{"formula": "Ag₆LiInS₄", "sg": "#23", "xc": "PET-OMat-S (machine-learned potential)", "remark": "doubtful: it relaxed to a cell whose proportions differ from the given one's by over 8%", "G_H [GPa]": 3.42, "modulus of elasticity (Hill average) [GPa]": 9.89, "ω_max(Γ) of the simulation cell [cm⁻¹]": 333.5, "Poisson's ratio (Voigt–Reuss–Hill average)": 0.447, "longitudinal wave velocity of the polycrystalline aggregate [km s⁻¹]": 2.661, "isotropic aggregate V_S [km s⁻¹]": 0.821}